Simulation summary

* Cu substituting for Al at the Σ5 (210)[001] symmetric tilt grain boundary in CsCl-type RuAl, substituting on the most compressed Al site, one solute atom per 1.19 nm²: r²SCAN (remark: not checked against measurements) bulk-to-segregation-site energy difference for the solute, substitutional in bulk RuAl as reference (negative = exothermic segregation) -0.04 eV
* substitutional Ti on Al sites at the RuAl(110)/O-terminated α-quartz SiO2(0001) coincidence interface, solute occupying an Al site 0.6 Å from the interface plane, one per 1.26 nm², surface cells matched 10:6, rotated by 0°, SiO2 strained 1.1% and -1%: r²SCAN (remark: not checked against measurements; an idealized interface, with no sites tried inside the SiO2; the partner has distorted; may not be fully relaxed; the host has moments that may be an artifact; the interface was relaxed in a higher electronic state) bulk-to-segregation-site energy difference for the solute, substitutional in bulk RuAl as reference (negative = exothermic segregation) 0.13 eV